Relaxed structures from a DFT study of the etch step CF4(g) → CF3 (on 1 Ag) + F (on 3 Ag) (CF4 breaking its C-F bond) on bare Ag(111)

They can include metastable forms and reference structures, such as a clean host or a free molecule. Learned potentials proposed many of the starting structures, and made any amorphous part.

A slab (Ag64CF4), relaxed in r2SCAN+rVV10 with the first 32 atoms held:
69
Lattice="11.5303 0 0 -5.7651 9.9855 0 0 0 25" pbc="T T F"
Ag 0 1.664 6
Ag 2.883 1.664 6
Ag 5.765 1.664 6
Ag 8.648 1.664 6
Ag -1.441 4.161 6
Ag 1.441 4.161 6
Ag 4.324 4.161 6
Ag 7.206 4.161 6
Ag -2.883 6.657 6
Ag 0 6.657 6
Ag 2.883 6.657 6
Ag 5.765 6.657 6
Ag -4.324 9.153 6
Ag -1.441 9.153 6
Ag 1.441 9.153 6
Ag 4.324 9.153 6
Ag 1.441 0.832 8.354
Ag 4.324 0.832 8.354
Ag 7.206 0.832 8.354
Ag 10.089 0.832 8.354
Ag 0 3.329 8.354
Ag 2.883 3.329 8.354
Ag 5.765 3.329 8.354
Ag 8.648 3.329 8.354
Ag -1.441 5.825 8.354
Ag 1.441 5.825 8.354
Ag 4.324 5.825 8.354
Ag 7.206 5.825 8.354
Ag -2.883 8.321 8.354
Ag 0 8.321 8.354
Ag 2.883 8.321 8.354
Ag 5.765 8.321 8.354
Ag 2.875 0.003 10.695
Ag 5.757 0.004 10.697
Ag 8.639 0.004 10.697
Ag 11.521 0.002 10.694
Ag 1.433 2.501 10.694
Ag 4.317 2.501 10.695
Ag 7.197 2.5 10.697
Ag 10.079 2.501 10.696
Ag -0.01 4.998 10.696
Ag 2.876 4.999 10.693
Ag 5.759 4.997 10.695
Ag 8.639 4.997 10.697
Ag -1.449 7.494 10.698
Ag 1.432 7.493 10.698
Ag 4.316 7.493 10.695
Ag 7.199 7.492 10.695
Ag -0.012 1.667 13.031
Ag 2.873 1.67 13.037
Ag 5.752 1.669 13.045
Ag 8.636 1.669 13.044
Ag -1.45 4.165 13.049
Ag 1.433 4.169 13.031
Ag 4.317 4.167 13.04
Ag 7.197 4.165 13.044
Ag -2.892 6.662 13.044
Ag 2.874 6.663 13.042
Ag 5.756 6.662 13.043
Ag -4.334 9.156 13.04
Ag -1.452 9.159 13.045
Ag 1.43 9.159 13.044
Ag 4.313 9.157 13.042
Ag -0.011 6.661 13.05
F 0.162 2.08 16.201
F 1.381 3.869 16.244
F 2.32 1.919 16.257
C 1.276 2.62 16.676
F 1.24 2.612 17.997

A slab (Ag64CF4), relaxed in r2SCAN+rVV10 with the first 32 atoms held:
69
Lattice="11.5303 0 0 -5.7651 9.9855 0 0 0 25" pbc="T T F"
Ag 0 1.664 6
Ag 2.883 1.664 6
Ag 5.765 1.664 6
Ag 8.648 1.664 6
Ag -1.441 4.161 6
Ag 1.441 4.161 6
Ag 4.324 4.161 6
Ag 7.206 4.161 6
Ag -2.883 6.657 6
Ag 0 6.657 6
Ag 2.883 6.657 6
Ag 5.765 6.657 6
Ag -4.324 9.153 6
Ag -1.441 9.153 6
Ag 1.441 9.153 6
Ag 4.324 9.153 6
Ag 1.441 0.832 8.354
Ag 4.324 0.832 8.354
Ag 7.206 0.832 8.354
Ag 10.089 0.832 8.354
Ag 0 3.329 8.354
Ag 2.883 3.329 8.354
Ag 5.765 3.329 8.354
Ag 8.648 3.329 8.354
Ag -1.441 5.825 8.354
Ag 1.441 5.825 8.354
Ag 4.324 5.825 8.354
Ag 7.206 5.825 8.354
Ag -2.883 8.321 8.354
Ag 0 8.321 8.354
Ag 2.883 8.321 8.354
Ag 5.765 8.321 8.354
Ag 2.874 0.005 10.695
Ag 5.757 0.005 10.695
Ag 8.642 0.005 10.696
Ag 11.522 0.005 10.696
Ag 1.434 2.5 10.695
Ag 4.316 2.501 10.696
Ag 7.199 2.501 10.697
Ag 10.082 2.5 10.695
Ag -0.007 4.995 10.693
Ag 2.875 4.996 10.694
Ag 5.758 4.998 10.697
Ag 8.639 4.997 10.696
Ag -1.452 7.495 10.694
Ag 1.436 7.494 10.694
Ag 4.318 7.494 10.694
Ag 7.198 7.493 10.695
Ag -0.009 1.67 13.042
Ag 2.873 1.67 13.043
Ag 5.756 1.668 13.043
Ag 8.638 1.669 13.044
Ag -1.451 4.167 13.041
Ag 1.433 4.166 13.04
Ag 4.315 4.165 13.044
Ag 7.197 4.166 13.042
Ag -2.894 6.663 13.039
Ag -0.011 6.662 13.026
Ag 2.876 6.662 13.035
Ag 5.755 6.662 13.043
Ag -4.333 9.159 13.041
Ag -1.452 9.161 13.038
Ag 1.434 9.159 13.037
Ag 4.315 9.158 13.043
F 0.04 7.012 16.173
F 1.708 5.648 16.371
F 2.055 7.783 16.366
C 1.223 6.823 16.744
F 1.086 6.849 18.058
